1. amorphous In-Ga-Zn oxide (In:Ga:Zn = 2:3:1), Ga atom (bonded to 4 O; to 5 O without the defect; 2.45 Å from the defect) at an O vacancy holding one H (charge -1; as H on metal; the missing O was bonded to 2 In and 2 Ga; nearest metals Ga at 1.8 Å, In at 2.4 Å, Ga at 2.5 Å, In at 3.1 Å and In at 3.3 Å): r2SCAN (remark: not checked against measurements; a learned potential made the glass; it may ionize in a larger cell; metals trap two of the electrons, and in HSE06 such forms are almost never as stable as charge +1; without the cell's charged background, about 0.2 eV higher per unit of positive charge; with the core hole its sign may differ) ΔEB(Ga 1s, initial state) with respect to the pristine-film Ga average 0.18 eV, Ga 1s BE shift (initial state only, same atom, defective minus pristine) -0.23 eV
2. MgO in the rock-salt structure with Be occupying 12 of the 16 Mg sites in the cell, most stable ordering identified (C2/m), optimized at zero stress: HSE06 on r²SCAN+rVV10 geometries (remark: not checked against measurements; the rock-salt cell is probably only metastable; the structure is a saddle, not a minimum) calculated electronic band gap 7.62 eV
3. Mo2C [Pbcn], Mn migration by the vacancy mechanism, on Mo's site, paired with a vacancy of Mo, axes a < c < b: optB86b-vdW on r²SCAN geometries (remark: the same calculation in r2SCAN missed its lab check; a lower path may be missing) extrinsic diffusion activation energy (fixed vacancy concentration) 2.47 eV
4. SiH3N(CH3)2 on the Si-terminated PtSi(011) surface (axes b < a < c) with a precoverage of 15.8 Si per nm², periodic surface cell of 1.58 square nanometres: optB88-vdW//rev-vdW-DF2 (remark: the same calculation in rev-vdW-DF2 missed its lab check on clean surfaces; the surface itself rearranges; the search may have missed a lower arrangement of the layer) adsorption energy E_ads (negative = bound) -1.20 eV, shift in adsorption energy vs. the clean surface (positive if weaker) 0.23 eV
5. the reaction Ru(cymene)(chd)* → Ru(cyclo[C(CH(CH3)2)CHCHC(CH2)CHCH])(chd)* + H* on Ru(0001) precovered with 7.5 O per nm², 1.59 nm² cell, chd: 1,3-cyclohexadiene, cymene: p-cymene: RPBE//rev-vdW-DF2 (remark: it binds differently on the clean surface) coverage-induced shift of the transition-state energy from its clean-surface value, both relative to the gas phase 0.06 eV
6. bare (110) face of GaAs, N atom (bonded to 2 C and Zr, and to Ga of the surface; one of 2 alike) of intact adsorbed Zr(NMe2)4, surface concentration Γ = 0.74 nm⁻²: r²SCAN ΔSCF on r²SCAN+rVV10 geometries (remark: not checked against measurements) N 1s CLS (reference: N coordinated to 2 C and 1 Zr in a free Zr(NMe2)4 molecule) 0.83 eV, initial-state component of the N 1s chemical shift with respect to nitrogen bonded to 2 C and one Zr in gaseous tetrakis(dimethylamino)zirconium 2.47 eV, ΔEFS, final-state part of the N 1s CLS referenced to N bound to 2 C and Zr in gaseous Zr(N(CH3)2)4 -1.64 eV
7. amorphous Ga2O3, Ga atom (bonded to 4 O; 3.19 Å from the defect) at an O vacancy holding one H (charge +1; as H on metal; the missing O was bonded to 3 Ga; nearest metals Ga at 1.8 Å, Ga at 2.1 Å, Ga at 2.4 Å, Ga at 3.2 Å and Ga at 3.5 Å): HSE06 on r²SCAN geometries (remark: such values missed their lab check; a learned potential made the glass) gallium-71 quadrupolar coupling C_Q 16.5 MHz
8. Si(100)-(2×1), with one Br on each dimer atom, etch step (*Si)2(*SiBr)SiBr + NH3(g) → (*Si)2(*SiBr)Si(NH2) + HBr(g) (NH3 replacing Br), 1.18 nm² cell: r²SCAN+rVV10 shift in the out-of-plane dipole per cell relative to the pre-step surface (positive toward vacuum, after reaction and loss of any volatile product) 0.13 e Å
9. (Mg, Sb) co-doped rutile TiO2 with 1 Mg and 2 Sb on Ti sites in 16 formula units, lowest-energy configuration found, relaxed to zero stress, space group P1, parent rutile axes with a ≤ b: PBEsol (remark: not checked against measurements; the rutile cell can't hold a distortion that may lower it; functionals disagree on whether it's polar; undoped rutile TiO2 comes out much too soft; includes local shifts around the defects) mean Ti polar displacement ⟨ua⟩ 0.003 Å, average Ti polar off-centering along b 0.054 Å, mean polar off-centring of titanium along the c axis 0.000 Å
10. amorphous ternary oxide containing indium and gallium in a mole ratio of 2 to 1, O atom (bonded to 3 In and 1 Ga; 3.23 Å from the defect) at an O vacancy holding one H (charge +1; as H on metal; the missing O was bonded to 2 In and 2 Ga; nearest metals Ga at 1.8 Å, In at 2.2 Å, Ga at 2.3 Å, In at 2.4 Å and Ga at 3.4 Å): LAK on r²SCAN geometries (remark: such values missed their lab check; a learned potential made the glass; the structure isn't a minimum in HSE06) ¹⁷O NMR quadrupolar coupling parameter C_Q -2.77 MHz
11. Hf0.25Zr0.75O2 (polar orthorhombic Pca2₁) doped with Mg on 6.25% of the cation sublattice and charge-balanced by vacancies on 3.12% of O sites, zero external stress, one Zr23Hf7Mg2O62 SQS supercell, one domain, index 1 for the long axis and 3 for the polar axis, pointing along P relative to fluorite: HSE06 (remark: not checked against measurements) piezoelectric tensor element e33 -0.66 C/m², piezoelectric tensor element e31 -0.98 C/m², piezoelectric tensor element e32 -1.14 C/m², piezoelectric tensor element e15 -0.07 C/m², piezoelectric tensor element e24 0.61 C/m²
12. near-interface W vacancy in the amorphous HfO2/monolayer WSe2 stack, interface 2, 3.2 Å into the single-layer WSe2, bonded to 6 Se: r²SCAN+rVV10 (remark: one site in one model; shallow levels aren't counted; the carrier is trapped on other atoms nearby; a broken-symmetry spin state) equilibrium charge state at EF = E_VBM of monolayer WSe2 0.00 e, equilibrium charge state (EF at the 1L-WSe2 CBM) -4 e
13. hydroxylated α-Al2O3 substrate, (0001) face, bridging OH site density 15.3 nm⁻², reaction O-H* + (O)2HfCl2* → (O)3HfCl* + HCl (later ligand exchange; following O-H* + HfCl4 → O-HfCl3* + HCl and then O-H* + O-HfCl3* → (O)2HfCl2* + HCl; the grafted Hf is bonded to two O and one OH of the surface), 1.37 nm² simulation cell: RPBE//r²SCAN+rVV10 (remark: not checked against measurements) ΔEr at the best site identified, products at infinite separation 0.91 eV
14. hexafluoroacetylacetone (enol) adsorbed on hydroxylated bixbyite In2O3(111), with 3.4 bridging OH per nm², not dissociated, surface concentration 0.56E14 cm-2: r²SCAN+rVV10 (remark: at best metastable, as a reacted form is lower in r2SCAN+rVV10) net Bader charge of the adsorbate -0.24 e, adsorption-induced change in vacuum level, ΔE_vac 0.44 eV
15. an As vacancy with added F near the interface of Al2O3 on Ga-terminated GaAs(001), 1.7 Å into the GaAs from interface 1, the upper cation-terminated (001) face of GaAs against Al2O3: r2SCAN (remark: one site in one model; includes a wider rearrangement of the stack; its depth differs with its charge; not checked against measurements) fluorine binding energy (positive when bound, relative to the free atom) for a charge-conserving reaction at q = -1 4.73 eV
16. diamond(100)-(2×1), with one H on each dimer atom, after adsorbing 2.0 HF per nm², removal of one surface atom as CH2(g), 1.01 nm² cell: r²SCAN+rVV10 (remark: not checked against measurements; a rebuilt layer, which a real surface needn't reach; an upper bound) ΔE_removal at the most favorable site found, with any ligands drawn from the surface 5.95 eV
17. orthorhombic Hf0.5Zr0.5O2 between TiN(111) electrodes, N atom (bonded to 6 Ti at 2.13 to 2.17 Å; 3.0 Å from the defect's centre; 3.5 Å into the electrode from the electrode's outer plane that the polarization points towards) at O on N's site (3.5 Å into the electrode from the electrode's outer plane that the polarization points towards) in a stack: LAK ΔSCF on r²SCAN geometries (remark: atoms' shifts narrowly missed their lab check; one small model of the interface; the stack's own moments are left out) N 1s core-electron binding energy (CEBE) from the Fermi level, with one-line calibration to experiment 397.05 eV, N 1s XPS chemical shift from the mean line of the electrode interior in the defect-free stack 0.06 eV
18. inward diffusion of O at the N-terminated ε-TaN(10-11) surface, O overlayer of areal density 9.5 nm⁻² (8 atoms per cell), most weakly held atom penetrating from its optimal site no more than 2.15 Å beneath the surface to its optimal site 2.15 to 4.3 Å beneath it, remainder left adsorbed: RPBE + harmonic transition-state theory on rescaled rev-vdW-DF2 geometries and vibrations (remark: not checked against measurements; the layer reconstructs the surface, and other reconstructions may be lower; a whole plane shifted sideways, so it may depend on the slab's size; the saddle leads to a state with a displaced host atom) log10 of the rate coefficient in 1/s at 200 °C -10.7, log10 of the rate coefficient in 1/s at 300 °C -6.6, log10 of the rate coefficient in 1/s at 400 °C -3.7
19. zincblende cadmium telluride [F-43m, #216], Er_{Cd}, chemical potentials referenced to the elemental phases: r²SCAN+rVV10 with HSE06 band edges (remark: the guest's 4f shell is frozen; not checked against measurements) formation energy for EF in the middle of the band gap -1.76 eV, most stable charge state with the Fermi level at midgap 1 e
20. fluorinated hexagonal La2O3(0001) model with F, restructured, at a HF coverage of 1.7 per nm², in-plane supercell area: 1.20 nm2: r²SCAN+rVV10 (remark: a rebuilt layer, which a real surface needn't reach; from a provisional projection) average ICOHP per intact back bond to F or O prior to modification, for surface La subsequently coordinated by 1 added F -3.12 eV, post-modification mean ICOHP of intact back-bonds to F and O at surface La sites with 1 added F -3.15 eV
21. isolated Co adatom on Mo(110) whose top layer contains Ga at a fraction of 1/4: transition-state theory on r²SCAN+rVV10 (remark: not checked against measurements; the added element's arrangement is assumed) single-path hopping rate in the most favourable direction at 25 °C 120 s⁻¹, single-path hopping rate in the most favourable direction at 100 °C 13000 s⁻¹, single-path hopping rate in the most favourable direction at 250 °C 2.8e+06 s⁻¹, single-path hopping rate in the most favourable direction at 400 °C 5.4e+07 s⁻¹
22. alpha-tin monoxide, K_{Sn}–V_{O}, charge +1, atom: O with 3 Sn at 2.13 to 2.18 Å and 1 K at 2.62 Å, 2.6 Å from the defect: r²SCAN ΔSCF (remark: such values missed their lab check) O 1s core-level shift (CLS) referenced to the ideal bulk crystal -0.12 eV, initial-state O 1s binding-energy shift with respect to the pristine crystal -0.27 eV, final-state contribution to the O 1s core-level shift relative to the perfect crystal 0.15 eV
23. 2H-MoTe2 [P63/mmc], interstitial N: DD-RSH-CAM (remark: a lower state may be missing; this method missed its lab check on levels) zero-phonon line for electron capture in charge state +1 0.79 eV, Franck–Condon relaxation energy on electron trapping by the +1 charge state 0.05 eV, emission peak energy for radiative electron capture in charge state +1 0.73 eV, photoluminescence linewidth at room temperature for recombination of a conduction-band electron with the defect in charge state +1 0.12 eV
24. cubic Cu (copper) [Fm-3m, #225], Sc_{Cu}: r2SCAN (remark: not checked against measurements) dissolution energy of Sc, referenced to bulk Sc -0.18 eV